DFT results

Task: estimate the PBEsol result for CHf4N2S2 [P-3m1].
Answer: density 10.44 g/cm³ and states at Fermi level 0.22 per eV per atom

Q: What does r2SCAN give for AlCu2Y2 [Cmmm]?
A: The density is 5.45 g/cm³, the energy above competing phases is 29 meV/atom, the cohesive energy is 4.28 eV/atom and the states at Fermi level is 0.57 per eV per atom.

Q: What does r2SCAN give for Cu3LiS8 [R-3]?
A: The density is 3.82 g/cm³, the energy above competing phases is 32 meV/atom, the cohesive energy is 3.38 eV/atom and the states at Fermi level is 0.54 per eV per atom.

Q: What does r2SCAN give for Na7LiO4 [P42/mmc]?
A: The density is 2.44 g/cm³ and the cohesive energy is 3.10 eV/atom.

Task: estimate the r2SCAN result for Na2O2 [C2/m].
Answer: density 2.40 g/cm³, energy above competing phases 42 meV/atom and cohesive energy 3.11 eV/atom
When Na2O2 (hexagonal, P-62m) is measured, the density is 2.6 g/cm³.

Q: What does PBE give for CoSi2Ta2 [Immm]?
A: The density is 11.24 g/cm³, the energy above competing phases is 13 meV/atom, the cohesive energy is 6.73 eV/atom and the states at Fermi level is 0.57 per eV per atom.

Task: estimate the r2SCAN result for TiMo2 [P-3m1].
Answer: density 8.44 g/cm³, cohesive energy 5.43 eV/atom and states at Fermi level 1.05 per eV per atom

Task: estimate the r²SCAN+rVV10 result for FHNaRb [P4/nmm].
Answer: density 2.84 g/cm³, energy above competing phases 42 meV/atom and cohesive energy 2.88 eV/atom

Q: What does r2SCAN give for MoScTc3Zr [R3m]?
A: The density is 8.46 g/cm³, the cohesive energy is 5.97 eV/atom and the states at Fermi level is 0.839 per eV per atom.

Task: estimate the r2SCAN result for Al7N9Si2 [Pnma].
Answer: density 3.20 g/cm³ and cohesive energy 5.76 eV/atom

Q: What does r2SCAN give for Li6NS [P-3m1]?
A: The density is 1.19 g/cm³, the energy above competing phases is 154 meV/atom, the cohesive energy is 2.79 eV/atom and the states at Fermi level is 0.27 per eV per atom.

Task: estimate the r2SCAN result for MoN4Si2 [P63/mmc].
Answer: density 4.73 g/cm³ and cohesive energy 5.97 eV/atom

Q: What does r2SCAN give for AlBeCu [Imma]?
A: The density is 4.86 g/cm³, the energy above competing phases is 30 meV/atom, the cohesive energy is 3.91 eV/atom and the states at Fermi level is 0.22 per eV per atom.

Q: What does PBEsol give for H3PtSr [Pm-3m]?
A: The density is 8.63 g/cm³ and the states at Fermi level is 0.14 per eV per atom.

Task: estimate the r2SCAN result for Zn2(HCO2)3(OH) [P1].
Answer: density 3.00 g/cm³ and cohesive energy 4.52 eV/atom

Task: estimate the r²SCAN+rVV10 result for HBO2 [P212121].
Answer: density 2.64 g/cm³, energy above competing phases 20 meV/atom and cohesive energy 5.60 eV/atom
As measured, HBO2 (metaborite, P-43n) has a density of 2.47 g/cm³ (measured specific gravity).

Q: What does r²SCAN+rVV10 give for KSe [P63/mmc]?
A: The density is 2.97 g/cm³, the energy above competing phases is -18 meV/atom and the cohesive energy is 2.92 eV/atom.

Task: estimate the r2SCAN result for O6Se2Ti [P-3].
Answer: density 3.77 g/cm³, energy above competing phases 44 meV/atom and cohesive energy 4.57 eV/atom

Task: estimate the r2SCAN result for Al2H2Sr [P-3m1].
Answer: density 2.83 g/cm³, energy above competing phases 29 meV/atom, cohesive energy 3.10 eV/atom and states at Fermi level 0.05 per eV per atom

Task: estimate the r2SCAN result for ordered NaBr0.2Cl0.8 [R-3m].
Answer: density 2.45 g/cm³, energy above competing phases 4 meV/atom and cohesive energy 3.23 eV/atom

Q: What does PBEsol give for KSbF6 [P312]?
A: The density is 2.91 g/cm³.
In the lab, KSbF6 (cubic, Ia-3) shows a density of 3.457 g/cm³.

Q: What does r²SCAN+rVV10 give for Cl6Hg2Sn [P1]?
A: The density is 4.61 g/cm³ and the cohesive energy is 2.39 eV/atom.

Task: estimate the r2SCAN result for BiIMg2 [R-3m].
Answer: density 4.99 g/cm³, energy above competing phases 49 meV/atom and cohesive energy 2.35 eV/atom

Q: What does r2SCAN give for PdPo3Te2 [P-3m1]?
A: The density is 8.98 g/cm³, the energy above competing phases is 68 meV/atom, the cohesive energy is 2.64 eV/atom and the states at Fermi level is 0.47 per eV per atom.